DFT results

Crystal  Case  Method  Remark  Result
gaseous Ta(NtBu)(NEt2)3  name: (tert-butylimido)tris(diethylamido)tantalum (TBTDET)  ωB97M-V//ωB97X-D3(BJ)  -  change in cation energy upon geometry optimization from the neutral structure -0.45 eV
gaseous TaOI  name: iodooxotantalum  ωB97M-V//ωB97X-D3(BJ)  a ground state's spin is unsure  change in cation energy upon geometry optimization from the neutral structure -0.18 eV; anion relaxation energy (E_relaxed − E_neutral geometry) -0.13 eV
gaseous TeH(NMe2)  name: (dimethylamido)hydridotellurium  ωB97M-V//ωB97X-D3(BJ)  -  change in cation energy upon geometry optimization from the neutral structure -0.88 eV
gaseous GaH(PH3)  name: hydrido(phosphine)gallium  ωB97M-V//ωB97X-D3(BJ)  -  change in cation energy upon geometry optimization from the neutral structure -0.49 eV; anion relaxation energy (E_relaxed − E_neutral geometry) -0.04 eV
gaseous Al(SiH3)Cl  name: chloro(silyl)aluminium  ωB97M-V//ωB97X-D3(BJ)  -  change in cation energy upon geometry optimization from the neutral structure -0.86 eV; anion relaxation energy (E_relaxed − E_neutral geometry) -0.47 eV
gaseous ZnCl(OH)  name: chloro(hydroxo)zinc  ωB97M-V//ωB97X-D3(BJ)  -  change in cation energy upon geometry optimization from the neutral structure -0.19 eV
gaseous WClBr  name: bromochlorotungsten  ωB97M-V//ωB97X-D3(BJ)  a ground state's spin is unsure  change in cation energy upon geometry optimization from the neutral structure -0.25 eV
gaseous MoO2Cl(NMe2)  name: chloro(dimethylamido)dioxomolybdenum  ωB97M-V//ωB97X-D3(BJ)  -  change in cation energy upon geometry optimization from the neutral structure -0.51 eV; anion relaxation energy (E_relaxed − E_neutral geometry) -0.92 eV
gaseous FeI(CO)2  name: dicarbonyliodoiron  ωB97M-V//ωB97X-D3(BJ)  -  change in cation energy upon geometry optimization from the neutral structure -0.44 eV
gaseous Hf(vinyl)(OMe)3  name: trimethoxo(vinyl)hafnium  ωB97M-V//ωB97X-D3(BJ)  -  change in cation energy upon geometry optimization from the neutral structure -1.08 eV
gaseous SnMe(NH2)3  name: triamido(methyl)tin  ωB97M-V//ωB97X-D3(BJ)  -  change in cation energy upon geometry optimization from the neutral structure -0.72 eV
gaseous LuOF  name: fluorooxolutetium  ωB97M-V//ωB97X-D3(BJ)  -  change in cation energy upon geometry optimization from the neutral structure -0.54 eV; anion relaxation energy (E_relaxed − E_neutral geometry) -0.09 eV
gaseous GaBr3(OMe2)  name: tribromo(dimethyl ether)gallium  ωB97M-V//ωB97X-D3(BJ)  -  change in cation energy upon geometry optimization from the neutral structure -0.81 eV
gaseous SbPhCl2  name: dichloro(phenyl)antimony  ωB97M-V//ωB97X-D3(BJ)  -  change in cation energy upon geometry optimization from the neutral structure -0.43 eV; anion relaxation energy (E_relaxed − E_neutral geometry) -1.36 eV
gaseous ZnBr  name: zinc monobromide  ωB97M-V//ωB97X-D3(BJ)  -  change in cation energy upon geometry optimization from the neutral structure -0.11 eV; anion relaxation energy (E_relaxed − E_neutral geometry) -0.26 eV
gaseous CoCl2(NH3)  name: amminedichlorocobalt  ωB97M-V//ωB97X-D3(BJ)  -  change in cation energy upon geometry optimization from the neutral structure -0.33 eV; anion total energy change from the neutral's equilibrium geometry to its own (a weakly bound complex of fragments) -0.31 eV
gaseous V(OiPr)  name: isopropoxovanadium  ωB97M-V//ωB97X-D3(BJ)  -  change in cation energy upon geometry optimization from the neutral structure -0.21 eV; anion relaxation energy (E_relaxed − E_neutral geometry) -0.09 eV
gaseous Mo(CO)2(PMe3)  name: dicarbonyl(trimethylphosphine)molybdenum  ωB97M-V//ωB97X-D3(BJ)  -  change in cation energy upon geometry optimization from the neutral structure -0.39 eV; anion relaxation energy (E_relaxed − E_neutral geometry) -0.03 eV
gaseous In(CH2tBu)Cl2  name: dichloro(neopentyl)indium  ωB97M-V//ωB97X-D3(BJ)  the ion is at best metastable  change in cation energy upon geometry optimization from the neutral structure -0.85 eV
gaseous RhMe2  name: dimethylrhodium  ωB97M-V//ωB97X-D3(BJ)  a ground state's spin is unsure  change in cation energy upon geometry optimization from the neutral structure -0.09 eV
gaseous SrI2  name: strontium diiodide  ωB97M-V//ωB97X-D3(BJ)  -  E(cation//rearranged cation) − E(cation//neutral) -1.14 eV; anion relaxation energy (E_relaxed − E_neutral geometry) -0.22 eV
gaseous MnH(CO)3  name: tricarbonylhydridomanganese  ωB97M-V//ωB97X-D3(BJ)  a ground state's spin is unsure  change in cation energy upon geometry optimization from the neutral structure -0.56 eV
gaseous TiCl(OH)  name: chloro(hydroxo)titanium  ωB97M-V//ωB97X-D3(BJ)  -  change in cation energy upon geometry optimization from the neutral structure -0.27 eV; anion relaxation energy (E_relaxed − E_neutral geometry) -0.03 eV
gaseous Ti(C5Me5)(OMe)  name: methoxo(pentamethylcyclopentadienyl)titanium  ωB97M-V//ωB97X-D3(BJ)  -  change in cation energy upon geometry optimization from the neutral structure -0.11 eV
gaseous BH2Me  name: methylborane  ωB97M-V//ωB97X-D3(BJ)  -  change in cation energy upon geometry optimization from the neutral structure -0.95 eV
gaseous SiHF2  name: difluorosilyl radical  ωB97M-V//ωB97X-D3(BJ)  -  change in cation energy upon geometry optimization from the neutral structure -1.26 eV; anion relaxation energy (E_relaxed − E_neutral geometry) -0.63 eV
gaseous WCpH2  name: (cyclopentadienyl)dihydridotungsten  ωB97M-V//ωB97X-D3(BJ)  a ground state's spin is unsure  change in cation energy upon geometry optimization from the neutral structure -0.69 eV; anion relaxation energy (E_relaxed − E_neutral geometry) -0.06 eV
gaseous YCl2(OiPr)  name: dichloro(isopropoxo)yttrium  ωB97M-V//ωB97X-D3(BJ)  -  change in cation energy upon geometry optimization from the neutral structure -0.77 eV; anion relaxation energy (E_relaxed − E_neutral geometry) -0.15 eV
gaseous SbH2(iPr)  name: dihydrido(isopropyl)antimony  ωB97M-V//ωB97X-D3(BJ)  -  change in cation energy upon geometry optimization from the neutral structure -0.46 eV
gaseous Mo(PF3)5  name: pentakis(trifluorophosphine)molybdenum  ωB97M-V//ωB97X-D3(BJ)  -  change in cation energy upon geometry optimization from the neutral structure -0.76 eV; anion relaxation energy (E_relaxed − E_neutral geometry) -0.43 eV
gaseous RhO3  name: rhodium trioxide  ωB97M-V//ωB97X-D3(BJ)  spin-contaminated; a ground state's spin is unsure  change in cation energy upon geometry optimization from the neutral structure -0.01 eV
gaseous BMe(NMe2)2  name: bis(dimethylamino)(methyl)borane  ωB97M-V//ωB97X-D3(BJ)  -  change in cation energy upon geometry optimization from the neutral structure -0.14 eV